Computed values

PBEsol predicts that the (100) surface of Nb2C (Pnma) (10.9 Å film) has a surface energy of 3.45 J/m^2.

r²SCAN gives the (100) face of CrB-type CaSi (11.2-Å-thick slab) (remark: doubtful: it includes the strain energy of another functional's geometry) a surface energy of 1.12 J/m^2.

PBEsol predicts that the (11-20) face of CuPt-ordered In0.5Ga0.5As (4.2-Å-thick slab) has a surface energy of 0.48 J/m^2.

PBEsol gives the (100) face of CoCdAs (P4/nmm) (4.0-Å-thick slab) a surface energy of 0.85 J/m^2.

r²SCAN+D4 gives the (110) face of AlB2P3 (Cmc21) (5.2-Å-thick slab) (remark: doubtful: it includes the strain energy of another functional's geometry) a surface energy of 1.43 J/m^2.

PBEsol gives the (11-20) face of ordered Hg0.25Mg0.75S0.5Te0.5 (P3m1) (4.3-Å-thick slab) a surface energy of 0.28 J/m^2.

PBE predicts that the (11-20) face of BiSb (R3m) (9.0-Å-thick slab) has a surface energy of 0.30 J/m^2.

SevenNet-0+D3(BJ) (machine-learned potential) predicts that the (010) face of InGa2As3 (Imm2) (18.3-Å-thick slab) has a surface energy of 0.72 J/m^2.

PET-OMat-S (machine-learned potential) gives the (0001) face of K3P (P63/mmc) (19.4-Å-thick slab) a surface energy of 0.19 J/m^2.

optB88-vdW gives the (11-20) face of CdPbSeTe (P3m1) (4.6-Å-thick slab) (remark: doubtful: it includes the strain energy of another functional's geometry) a surface energy of 0.25 J/m^2.

PBEsol predicts that the (100) face of Cu2MnSn (Ama2) (4.3-Å-thick slab) (remark: not the ground state) has a surface energy of 1.14 J/m^2.

PBEsol+D3(BJ) predicts that the (11-20) face of SbAs (R3m) (18.3-Å-thick slab) (remark: doubtful: it includes the strain energy of another functional's geometry) has a surface energy of 0.97 J/m^2.

PBE gives the (001) face of GaAl2 (Immm) (4.3-Å-thick slab) a surface energy of 0.91 J/m^2.

PBEsol gives the (10-10) face of Ga3AlIn2N6 (P31m) (9.9-Å-thick slab) a surface energy of 1.60 J/m^2.

PBEsol predicts that the (100) face of TiPtSi2 (Pmn21) (8.0-Å-thick slab) has a surface energy of 1.31 J/m^2.

PBE gives the (001) surface of Ba2CuO3 (Immm) (6.5 Å film) a surface energy of 0.47 J/m^2.

LAK gives the (010) face of ordered Hf0.5Zr0.5O2 (Pmmn) (7.1-Å-thick slab) (remark: doubtful: it includes the strain energy of another functional's geometry) a surface energy of 1.25 J/m^2.

PBEsol predicts that the (100) face of SrCu2Sb2 (P4/nmm) (6.8-Å-thick slab) has a surface energy of 0.70 J/m^2.

AM05 predicts that the (010) face of In3P2Sb (Imm2) (12.9-Å-thick slab) (remark: doubtful: it includes the strain energy of another functional's geometry) has a surface energy of 0.62 J/m^2.

SevenNet-l3i5 (machine-learned potential) gives the (110) face of NaCl-type RbBr (9.7-Å-thick slab) a surface energy of 0.16 J/m^2.

PBE+D3 predicts that the (001) face of Hg2P3Cl (C2/c) (7.5-Å-thick slab) (remark: doubtful: it includes the strain energy of another functional's geometry) has a surface energy of 0.85 J/m^2.

PET-OMat-S (machine-learned potential) gives the (11-20) face of CuPt-ordered In0.5Ga0.5Sb (R3m) (4.5-Å-thick slab) a surface energy of 0.32 J/m^2.

revPBE gives the (110) face of Ti2CN (P4/mmm) (8.5-Å-thick slab) (remark: doubtful: it includes the strain energy of another functional's geometry) a surface energy of 1.12 J/m^2.

PBE+D3 predicts that the (100) face of LaCuSb2 (P4/nmm) (4.4-Å-thick slab) has a surface energy of 1.00 J/m^2.